According to r2SCAN+rVV10+SOC, a substitutional Si impurity at the Sb site in lanthanum silver antimonide (LaAgSb) [P6<sub>3</sub>/mmc] (1 in 12) (remark: doubtful) has a ΔE<sub>sub</sub> of 1.21 eV. According to PET-OMat-S (machine-learned potential), a neutral Na monovacancy in sodium indium gallium iodide (NaIn<sub>2</sub>GaI<sub>4</sub>) [P2/m] (32-atom cell, from the pure elements) has an energy of formation of 1.93 eV. According to N12, a (110) slab of Ir-Rh-Ni-Al compound IrRhNi<sub>2</sub>Al<sub>4</sub> [P4/mmm] (6.2 Å film) has a WF of 4.56 eV. At the LDA level, the La-Zn-Ga-In compound La<sub>3</sub>Zn<sub>8</sub>GaIn<sub>3</sub> [P-1] (middle pair) (remark: doubtful: it includes the strain energy of another functional's geometry) shows a pair interaction energy (negative = attractive) of 0.034 eV. At the DD-r2SCANH level, AgNCO [P21/m] shows a calculated largest gap near E<sub>F</sub> of 4.235 eV and a calculated gap between the highest occupied and lowest unoccupied levels of 4.235 eV. At the PET-MAD-S 1.6+D3(BJ) (machine-learned potential) level, a (100) slab of cesium sodium tantalum sulfide (CsNa<sub>2</sub>TaS<sub>4</sub>) [I-42m] (3.6 Å film) shows a surface energy of 0.36 J m-2. At the optPBE-vdW level, magnesium metavanadate [C2/m] shows a calculated largest gap near E<sub>F</sub> of 2.614 eV and a calculated gap between the highest occupied and lowest unoccupied levels of 2.614 eV. At the r2SCAN level, the La-Ga compound LaGa<sub>3</sub> [C2/m] shows a separation of the closest pair of atoms of 2.478 angstrom.